3C-SiC (F-43m) with Al on 3.7% of the C sites (1.8×10²¹ cm⁻³), periodic array of neutral dopants, at the undoped r2SCAN lattice, no spin-orbit coupling
functional: TASK on r²SCAN geometries
remark: not checked against measurements; the valence band edge is ill-defined
shift on doping of the lowest level into which the valence band edge splits (majority spin): -0.261 eV
spectral weight of the lowest level into which the valence band edge splits (majority spin): 75 %
shift on doping of the second-lowest level into which the valence band edge splits (majority spin): 1.654 eV
spectral weight of the second-lowest level into which the valence band edge splits (majority spin): 18 %